| Crystal | Symmetry | Case | Theory | Remark | Surface energy [J/m²] |
|---|---|---|---|---|---|
| ThSi3N | P-3m1 | (0001) surface | r2SCAN | - | 1.21 |
| La₃GaC | Pnma | (101) facet | PBEsol | - | 0.81 |
| Ba₂NiScGeO₃ | P4/nmm | (001) facet, no spin | r²SCAN+rVV10 | - | 0.72 |
| ScGe2VSe6 | F222 | (011) surface | r²SCAN+rVV10 | perhaps lowered by a distortion | 0.38 |
| Y₂Mn₃Al₉ | Cmcm | (221) facet | r2SCAN | - | 1.55 |
| SrNiCu4 | Cmmm | (201) surface, no spin | r2SCAN | - | 1.25 |
| CaYSi₂Te₆ | P2₁ | (010) facet | r²SCAN+rVV10 | - | 0.38 |
| AlNbO₃ | P2₁ | (011) facet | r2SCAN | may be polar | 1.71 |
| CuNi₃Te₄ | C2/m | (112̄) facet, no spin | r²SCAN+rVV10 | - | 0.46 |
| KLa₃S₂F₆ | P4mm | (110) facet | r2SCAN | may be polar | 1.64 |
| YAg₄Sc₃S₈ | P3m1 | (011̄1) facet | r2SCAN | - | 0.49 |
| Na3CuGa4Si8O24 | P2 | (011) surface | r2SCAN | - | 0.84 |
| Ti₃GeO₈ | P4₁22 | (201) facet | r2SCAN | - | 0.80 |
| La₂₃Zr | P6₃/mcm | (112̄0) facet | r2SCAN | - | 0.80 |
| ordered Cd₀.₅Zn₀.₅O | I4̄2d | (112) facet | r2SCAN | - | 1.21 |
| CuAl₂PN₄ | Pmn2₁ | (010) facet | r²SCAN+rVV10 | - | 2.32 |
| B2 MnNi | Pm3̄m | (211) facet | r2SCAN | - | 2.30 |
| NaSr3AlAs2Se2 | P2/m | (001) surface | r²SCAN+rVV10 | - | 0.61 |
| NaY₂F₇ | R3̄m | (0001) facet | r2SCAN | - | 0.49 |
| Ca₂Bi₂O₇ | P3₁21 | (101̄0) facet | r2SCAN | - | 1.10 |
| Rh₅Bi₈ | C2/m | (201̄) facet | r²SCAN+rVV10 | - | 0.72 |
| B₄AsP₃ | I4̄2m | (001) facet | r2SCAN | may be polar | 2.27 |
| WSi | P4/mmm | (104) facet | r2SCAN | - | 2.72 |
| TlDy15O23(O2) | P1 | (3-11) surface | r2SCAN | - | 1.08 |
| Cu₃VSe₄ | P4̄3m | (100) facet | r2SCAN | may be polar | 0.62 |
| Ti₂C | P3̄m1 | (0001) facet | r2SCAN | - | 1.94 |
| DyNbO4 | I41/a | (001) surface | r2SCAN | - | 1.03 |
| YHf₂Au₇ | P4/mmm | (111) facet | r2SCAN | - | 1.20 |
| K₆Bi₂O | R3̄ | (112̄3) facet | r²SCAN+rVV10 | may be polar | 0.31 |
| Dy31SbO48 | R3 | (11-20) surface | r2SCAN | - | 1.27 |
| KBaSnTaO6 | F-43m | (211) surface | r2SCAN | - | 1.49 |
| Ti₃Nb₂Au₃C₄ | P6₃/mmc | (0001) facet | PBEsol | - | 1.14 |